With MS0, we obtain for La replacing Ba in BaMgTe$_2$O$_7$ (space group Ama2, no. 40) (site fraction 1/4) (remark: doubtful: it includes the strain energy of another functional's geometry) an energy of substitution of -0.6 eV.
With vdW-DF, we obtain for the (100) surface plane of ScNi$_2$P$_2$ (space group I4/mmm, no. 139) (3.7 Å thick film) a DOS within ~0.2 eV of E$_F$ of 0.789 states/eV per atom.